Calculated properties

According to RPBE//rev-vdW-DF2, CHC(ads) → CH(ads) + C(ads) on Ir(111) has an ETS − EIS, with the adsorbed reactant as initial state of 0.76 eV. According to rev-vdW-DF2, the elementary step Al(CH₃)ClI* + * → AlClI* + CH₃* on Al-terminated Al₃Ta(110) (remark: this method missed its lab check; the saddle has no imaginary mode on a rigid slab) has an ETS − EIS, with the adsorbed reactant as initial state of 0.75 eV and a transition-state energy relative to the gas-phase reactant of -1.36 eV.